Q: What does transition-state theory on r²SCAN+rVV10 give for HfCl4 adsorbed on a full inhibitor layer of bis(dimethylamino)dimethylsilane (bound by SiMe2(NMe2)2 + H* → SiC4H12N* + C2H7N; 2.1 per nm²), less one molecule per cell, on a-SiO₂ slab with 4.1 surface OH per nm² (1.45 nm² cell) (remark: not checked against measurements; one patch of a glass that a learned potential made; the reference layer relaxed to a lower form; the slab has a lower form; with estimated vibrations)?
A: The Arrhenius E_des for intact molecular desorption at 250 °C is 1.17 eV, the log10(ν_des / s⁻¹) for desorption of the intact molecule at 250 °C is 18.0, the base-10 logarithm of the rate constant for desorption of the intact molecule in s⁻¹ at 150 °C is 4.1, the base-10 logarithm of the rate constant for desorption of the intact molecule in s⁻¹ at 250 °C is 6.8 and the base-10 logarithm of the rate constant for desorption of the intact molecule in s⁻¹ at 350 °C is 8.5.

Task: estimate the transition-state theory on rev-vdW-DF2//r²SCAN+rVV10 result for MoCl5 adsorbed on a full inhibitor layer of 1,2-ethanedithiol (bound by ethanedithiol + NH2* → C2H5S2* + NH3; 3.4 per nm²) on a-Si₃N₄ with an areal density of 4.3 per nm² for NH₂ and 4.3 per nm² for NH (1.16 nm² cell) (remark: not checked against measurements; one patch of a glass that a learned potential made; the reference layer relaxed to a lower form; the slab has a lower form; with estimated vibrations).
Answer: Arrhenius E_des for intact molecular desorption at 400 °C 0.94 eV, base-10 logarithm of the rate constant for desorption of the intact molecule in s⁻¹ at 250 °C 8.6, base-10 logarithm of the rate constant for desorption of the intact molecule in s⁻¹ at 400 °C 10.6 and base-10 logarithm of the rate constant for desorption of the intact molecule in s⁻¹ at 550 °C 11.9

Q: What does transition-state theory on optB88-vdW//r²SCAN+rVV10 give for bis(cyclopentadienyl)ruthenium adsorbed on a full inhibitor layer of acetylacetone (enol) (bound by Hacac → C5H7O2* + ½ H2; 2.7 per nm²), less one molecule per cell, on bare copper(111) (1.48 nm² cell) (remark: not checked against measurements; with estimated vibrations)?
A: The Arrhenius E_des for intact molecular desorption at 250 °C is 1.01 eV, the base-10 logarithm of the rate constant for desorption of the intact molecule in s⁻¹ at 150 °C is 4.3, the base-10 logarithm of the rate constant for desorption of the intact molecule in s⁻¹ at 250 °C is 6.6 and the base-10 logarithm of the rate constant for desorption of the intact molecule in s⁻¹ at 350 °C is 8.1.

Task: estimate the transition-state theory on r²SCAN+rVV10 result for (1-ethyl-1,4-cyclohexadiene)(ethylbenzene)ruthenium adsorbed on a full inhibitor layer of bis(dimethylamino)dimethylsilane (bound by SiMe2(NMe2)2 → SiC6H17N2* + ½ H2; 1.9 per nm²), less one molecule per cell, on bare ruthenium(0001) (1.57 nm² cell) (remark: not checked against measurements; with estimated vibrations).
Answer: Arrhenius E_des for intact molecular desorption at 250 °C 1.66 eV, log10(ν_des / s⁻¹) for desorption of the intact molecule at 250 °C 17.2, base-10 logarithm of the rate constant for desorption of the intact molecule in s⁻¹ at 150 °C -2.7, base-10 logarithm of the rate constant for desorption of the intact molecule in s⁻¹ at 250 °C 1.1 and base-10 logarithm of the rate constant for desorption of the intact molecule in s⁻¹ at 350 °C 3.7

Q: What does transition-state theory on HSE06-D3(BJ)//r²SCAN+rVV10 give for TiCl4 adsorbed on a full inhibitor layer of butanethiol (bound by BuSH + OH* → C4H9S* + H2O; 2.7 per nm²) on a-TiO₂ slab with 4.1 surface OH per nm² (1.46 nm² cell) (remark: not checked against measurements; one patch of a glass that a learned potential made; with estimated vibrations)?
A: The Arrhenius E_des for intact molecular desorption at 250 °C is 1.86 eV, the base-10 logarithm of the rate constant for desorption of the intact molecule in s⁻¹ at 150 °C is -5.0, the base-10 logarithm of the rate constant for desorption of the intact molecule in s⁻¹ at 250 °C is -0.8 and the base-10 logarithm of the rate constant for desorption of the intact molecule in s⁻¹ at 350 °C is 2.1.

Q: What does transition-state theory on optB88-vdW//r²SCAN+rVV10 give for dimethylbis(methylcyclopentadienyl)hafnium adsorbed on m-ZrO₂(-111) hydroxylated with 4.5 bridging OH nm⁻² (1.33 nm² cell) (remark: not checked against measurements)?
A: The Arrhenius E_des for intact molecular desorption at 250 °C is 1.09 eV, the base-10 logarithm of the rate constant for desorption of the intact molecule in s⁻¹ at 150 °C is 4.8, the base-10 logarithm of the rate constant for desorption of the intact molecule in s⁻¹ at 250 °C is 7.3, the base-10 logarithm of the rate constant for desorption of the intact molecule in s⁻¹ at 350 °C is 9.0 and the base-10 logarithm of the rate constant for desorption of the intact molecule in s⁻¹ at 450 °C is 10.2.

Q: What does transition-state theory on optB88-vdW//r²SCAN+rVV10 give for MoO2Cl2 adsorbed on a full inhibitor layer of 1,3-dimethylimidazol-2-ylidene (bound by IMe → C5H7N2* + ½ H2; 2.6 per nm²), less one molecule per cell, on bare molybdenum(110) (1.54 nm² cell) (remark: not checked against measurements; its electronic state is in doubt; with estimated vibrations)?
A: The Arrhenius E_des for intact molecular desorption at 400 °C is 4.65 eV, the base-10 logarithm of the rate constant for desorption of the intact molecule in s⁻¹ at 250 °C is -26.7, the base-10 logarithm of the rate constant for desorption of the intact molecule in s⁻¹ at 400 °C is -16.7 and the base-10 logarithm of the rate constant for desorption of the intact molecule in s⁻¹ at 550 °C is -10.3.

Q: What does transition-state theory on optB88-vdW//r²SCAN+rVV10 give for MoCl5 adsorbed on a full inhibitor layer of CF3C2H4SH (bound by CF3C2H4SH + OH* → C3H4SF3* + H2O; 2.7 per nm²), less one molecule per cell, on amorphous Al2O3 with 7.2 OH per nm² (1.11 nm² cell) (remark: not checked against measurements; one patch of a glass that a learned potential made; the slab has a lower form; with estimated vibrations)?
A: The Arrhenius E_des for intact molecular desorption at 400 °C is 1.94 eV, the base-10 logarithm of the rate constant for desorption of the intact molecule in s⁻¹ at 250 °C is 0.7, the base-10 logarithm of the rate constant for desorption of the intact molecule in s⁻¹ at 400 °C is 4.9 and the base-10 logarithm of the rate constant for desorption of the intact molecule in s⁻¹ at 550 °C is 7.5.

Task: estimate the transition-state theory on rev-vdW-DF2//r²SCAN+rVV10 result for MoOCl4 adsorbed on bare platinum(111) (1.07 nm² cell) (remark: this method missed its lab check on desorption; its electronic state is in doubt).
Answer: Arrhenius E_des for intact molecular desorption at 250 °C 1.69 eV, base-10 logarithm of the rate constant for desorption of the intact molecule in s⁻¹ at 150 °C -3.0, base-10 logarithm of the rate constant for desorption of the intact molecule in s⁻¹ at 250 °C 0.9, base-10 logarithm of the rate constant for desorption of the intact molecule in s⁻¹ at 350 °C 3.5 and base-10 logarithm of the rate constant for desorption of the intact molecule in s⁻¹ at 450 °C 5.3

Task: estimate the transition-state theory on rev-vdW-DF2//r²SCAN+rVV10 result for bis(cyclopentadienyl)dimethylhafnium adsorbed on a full inhibitor layer of butanethiol (bound by BuSH → C4H9* + S* + ½ H2; 2.7 per nm²) on bare W(110) (1.48 nm² cell) (remark: not checked against measurements; with estimated vibrations).
Answer: Arrhenius E_des for intact molecular desorption at 250 °C 0.57 eV, base-10 logarithm of the rate constant for desorption of the intact molecule in s⁻¹ at 150 °C 10.9 and base-10 logarithm of the rate constant for desorption of the intact molecule in s⁻¹ at 250 °C 12.3

Task: estimate the transition-state theory on optB88-vdW//r²SCAN+rVV10 result for (cyclopentadienyl)tris(dimethylamido)hafnium adsorbed on a full inhibitor layer of ethanol (bound by EtOH + OH* → C2H5O* + H2O; 5.9 per nm²), less one molecule per cell, on a-HfO₂ slab with 6.7 surface OH per nm² (1.19 nm² cell) (remark: not checked against measurements; one patch of a glass that a learned potential made; with estimated vibrations).
Answer: Arrhenius E_des for intact molecular desorption at 250 °C 1.09 eV, base-10 logarithm of the rate constant for desorption of the intact molecule in s⁻¹ at 150 °C 6.1, base-10 logarithm of the rate constant for desorption of the intact molecule in s⁻¹ at 250 °C 8.6 and base-10 logarithm of the rate constant for desorption of the intact molecule in s⁻¹ at 350 °C 10.3

Task: estimate the transition-state theory on optB88-vdW//r²SCAN+rVV10 result for Mo(CO)6 adsorbed on bare cubic TaN(100), distorted (1.54 nm² cell) (remark: not checked against measurements; a structure isn't fully relaxed; its electronic state is in doubt; the ideal slab's distortion is peculiar to this cell).
Answer: Arrhenius E_des for intact molecular desorption at 250 °C 3.04 eV, base-10 logarithm of the rate constant for desorption of the intact molecule in s⁻¹ at 150 °C -14.3, base-10 logarithm of the rate constant for desorption of the intact molecule in s⁻¹ at 250 °C -7.3, base-10 logarithm of the rate constant for desorption of the intact molecule in s⁻¹ at 350 °C -2.6 and base-10 logarithm of the rate constant for desorption of the intact molecule in s⁻¹ at 450 °C 0.7